First-principles data

Crystal	Symmetry	System	Method	Computed widest gap near the Fermi level [eV]	Computed gap between filled and empty levels [eV]
GaIn3ScN5	Imm2	aluminum substitutional on indium (AlIn) (site 1 of 3), 1 in 15	r2SCANh	1.436	1.436